| Crystal | Symmetry | Theory | Remark | Result |
|---|---|---|---|---|
| cubic ZrV$_2$O$_4$ | #227 | r2SCAN+U | - | maximum atomic magnetic moment μ$_{max}$ 2.20 Bohr magnetons; J$_s$ 0.00 T; energy of the lowest non-ferromagnetic order relative to the ferromagnetic state -155.7 meV per magnetic atom |
| monoclinic HoCoFeCl$_7$ | #5 | r2SCAN+U+rVV10 | 4f moments left out; the magnetic order is undecided | maximum atomic magnetic moment μ$_{max}$ 3.59 Bohr magnetons; J$_s$ 0.05 T; energy of the lowest non-ferromagnetic order relative to the ferromagnetic state -1 meV per magnetic atom |
| orthorhombic CoAl(B$_3$O$_7$)(OH) | #33 | r²SCAN | - | maximum atomic magnetic moment μ$_{max}$ 2.83 Bohr magnetons; J$_s$ 0.00 T; energy of the lowest non-ferromagnetic order relative to the ferromagnetic state -3 meV per magnetic atom |
| LiMnOs3 | P-3m1 | r²SCAN | - | maximum atomic magnetic moment μ$_{max}$ 3.32 Bohr magnetons; J$_s$ 0.00 T; spin polarization ratio at the Fermi energy (absolute value) 0.00 %; energy of the lowest non-ferromagnetic order relative to the ferromagnetic state -187 meV per magnetic atom |
| orthorhombic Fe$_5$Pd$_6$Pt$_7$ | #25 | r²SCAN | - | maximum atomic magnetic moment μ$_{max}$ 3.44 Bohr magnetons; J$_s$ 0.92 T; spin polarization ratio at the Fermi energy (absolute value) 48 %; energy of the lowest non-ferromagnetic order relative to the ferromagnetic state 32.2 meV per magnetic atom |
| LiVO2 | C2/m | r2SCAN+U | the magnetic order is undecided | maximum atomic magnetic moment μ$_{max}$ 1.48 Bohr magnetons; J$_s$ 0.00 T |
| tetragonal Gd$_2$MoO$_5$ | #87 | r²SCAN | - | maximum atomic magnetic moment μ$_{max}$ 6.87 Bohr magnetons; J$_s$ 0.00 T; energy of the lowest non-ferromagnetic order relative to the ferromagnetic state -13.5 meV per magnetic atom |
| Fe8O9(OH)6 | Pm | r2SCAN+U+rVV10 | - | maximum atomic magnetic moment μ$_{max}$ 3.95 Bohr magnetons; J$_s$ 0.00 T; energy of the lowest non-ferromagnetic order relative to the ferromagnetic state -169 meV per magnetic atom |
| triclinic Cu$_2$VS$_2$ | #1 | r2SCAN+rVV10 | - | maximum atomic magnetic moment μ$_{max}$ 1.92 Bohr magnetons; J$_s$ 0.00 T; spin polarization ratio at the Fermi energy (absolute value) 0.00 % |
| monoclinic Mg$_2$Fe$_2$Se$_5$ | #13 | r2SCAN+rVV10 | - | maximum atomic magnetic moment μ$_{max}$ 3.21 Bohr magnetons; J$_s$ 0.00 T; spin polarization ratio at the Fermi energy (absolute value) 0.00 %; energy of the lowest non-ferromagnetic order relative to the ferromagnetic state -381 meV per magnetic atom |
| tetragonal SrCuO$_2$ | #131 | HSE06 | - | maximum atomic magnetic moment μ$_{max}$ 0.62 Bohr magnetons; J$_s$ 0.00 T |
| Mn2Cu3Ga | R-3m | r²SCAN | - | maximum atomic magnetic moment μ$_{max}$ 4.11 Bohr magnetons; J$_s$ 0.00 T; spin polarization ratio at the Fermi energy (absolute value) 0.00 %; energy of the lowest non-ferromagnetic order relative to the ferromagnetic state -209 meV per magnetic atom |
| orthorhombic Mg$_4$Ni$_2$RuO$_8$ | #59 | r2SCAN+U | the magnetic order is undecided | maximum atomic magnetic moment μ$_{max}$ 1.69 Bohr magnetons; J$_s$ 0.16 T; energy of the lowest non-ferromagnetic order relative to the ferromagnetic state -26 meV per magnetic atom |
| tetragonal FeNi$_2$Cu | #123 | r²SCAN | - | maximum atomic magnetic moment μ$_{max}$ 3.19 Bohr magnetons; J$_s$ 1.19 T; spin polarization ratio at the Fermi energy (absolute value) 54 %; energy of the lowest non-ferromagnetic order relative to the ferromagnetic state 44 meV per magnetic atom |
| antiperovskite MgCo$_3$C | - | r²SCAN | - | maximum atomic magnetic moment μ$_{max}$ 1.23 Bohr magnetons; J$_s$ 0.00 T; spin polarization ratio at the Fermi energy (absolute value) 0.00 %; energy of the lowest non-ferromagnetic order relative to the ferromagnetic state -52 meV per magnetic atom |
| cubic Cu$_3$ZnO$_4$ | #218 | r²SCAN | - | maximum atomic magnetic moment μ$_{max}$ 0.57 Bohr magnetons; J$_s$ 0.00 T; energy of the lowest non-ferromagnetic order relative to the ferromagnetic state -30 meV per magnetic atom |
| tetragonal Ni$_3$BiN | #129 | r2SCAN+rVV10 | the magnetic order is undecided | maximum atomic magnetic moment μ$_{max}$ 0.14 Bohr magnetons; J$_s$ 0.02 T; spin polarization ratio at the Fermi energy (absolute value) 19 %; energy of the lowest non-ferromagnetic order relative to the ferromagnetic state 1 meV per magnetic atom |
| monoclinic GeRuO$_4$ | #14 | r²SCAN | - | maximum atomic magnetic moment μ$_{max}$ 0.99 Bohr magnetons; J$_s$ 0.00 T; energy of the lowest non-ferromagnetic order relative to the ferromagnetic state -185.3 meV per magnetic atom |
| rhombohedral ScTi$_3$Sb$_4$ | #166 | r2SCAN+rVV10 | the magnetic order is undecided | maximum atomic magnetic moment μ$_{max}$ 0.35 Bohr magnetons; J$_s$ 0.00 T; spin polarization ratio at the Fermi energy (absolute value) 0.00 %; energy of the lowest non-ferromagnetic order relative to the ferromagnetic state -1 meV per magnetic atom |
| monoclinic Y$_2$RuO$_5$ | #12 | r²SCAN | the magnetic order is undecided | maximum atomic magnetic moment μ$_{max}$ 1.17 Bohr magnetons; J$_s$ 0.00 T; energy of the lowest non-ferromagnetic order relative to the ferromagnetic state -1 meV per magnetic atom |
| trigonal BiNbSb$_2$Te$_6$ | #149 | r2SCAN+rVV10 | the magnetic order is undecided | maximum atomic magnetic moment μ$_{max}$ 0.07 Bohr magnetons; J$_s$ 0.00 T; spin polarization ratio at the Fermi energy (absolute value) 18 %; energy of the lowest non-ferromagnetic order relative to the ferromagnetic state 0.0 meV per magnetic atom |
| rhombohedral MnVO$_2$ | #166 | r²SCAN | - | maximum atomic magnetic moment μ$_{max}$ 4.07 Bohr magnetons; J$_s$ 0.00 T; energy of the lowest non-ferromagnetic order relative to the ferromagnetic state -238 meV per magnetic atom |
| rhombohedral Cu$_3$GaO$_6$ | #146 | r²SCAN | - | maximum atomic magnetic moment μ$_{max}$ 0.97 Bohr magnetons; J$_s$ 0.25 T; energy of the lowest non-ferromagnetic order relative to the ferromagnetic state -78 meV per magnetic atom |
| hexagonal CoMoN$_2$ | #194 | r²SCAN | the magnetic order is undecided | maximum atomic magnetic moment μ$_{max}$ 2.37 Bohr magnetons; J$_s$ 0.00 T |
| InCrBr7 | P-1 | r2SCAN+U+rVV10 | the magnetic order is undecided | maximum atomic magnetic moment μ$_{max}$ 2.91 Bohr magnetons; J$_s$ 0.00 T; energy of the lowest non-ferromagnetic order relative to the ferromagnetic state -1 meV per magnetic atom |
| monoclinic Ti$_2$CrSn$_4$ | #12 | r²SCAN | - | maximum atomic magnetic moment μ$_{max}$ 3.45 Bohr magnetons; J$_s$ 0.00 T; spin polarization ratio at the Fermi energy (absolute value) 0.00 %; energy of the lowest non-ferromagnetic order relative to the ferromagnetic state -34 meV per magnetic atom |
| Yb2MoN4 | I4/mmm | r²SCAN | - | maximum atomic magnetic moment μ$_{max}$ 0.67 Bohr magnetons; J$_s$ 0.00 T; spin polarization ratio at the Fermi energy (absolute value) 0.00 %; energy of the lowest non-ferromagnetic order relative to the ferromagnetic state -22 meV per magnetic atom |
| orthorhombic Mn$_2$Fe$_2$Rh$_2$AlB$_2$ | #65 | r²SCAN | - | maximum atomic magnetic moment μ$_{max}$ 3.47 Bohr magnetons; J$_s$ 1.32 T; spin polarization ratio at the Fermi energy (absolute value) 83 %; energy of the lowest non-ferromagnetic order relative to the ferromagnetic state 18 meV per magnetic atom |
| orthorhombic Sr$_2$ZnCoO$_4$ | #26 | r2SCAN+U | - | maximum atomic magnetic moment μ$_{max}$ 2.41 Bohr magnetons; J$_s$ 0.00 T; energy of the lowest non-ferromagnetic order relative to the ferromagnetic state -75 meV per magnetic atom |
| rhombohedral AlCr$_2$TiN$_4$ | #166 | r²SCAN | - | maximum atomic magnetic moment μ$_{max}$ 2.04 Bohr magnetons; J$_s$ 0.00 T; spin polarization ratio at the Fermi energy (absolute value) 0.00 %; energy of the lowest non-ferromagnetic order relative to the ferromagnetic state -319 meV per magnetic atom |
| V4MnFe2 | P4/mmm | r²SCAN | - | maximum atomic magnetic moment μ$_{max}$ 2.54 Bohr magnetons; J$_s$ 0.14 T; spin polarization ratio at the Fermi energy (absolute value) 12 % |
| Ru2IrO6 | P42/mnm | r²SCAN | - | maximum atomic magnetic moment μ$_{max}$ 0.59 Bohr magnetons; J$_s$ 0.00 T; spin polarization ratio at the Fermi energy (absolute value) 0.00 %; energy of the lowest non-ferromagnetic order relative to the ferromagnetic state -14 meV per magnetic atom |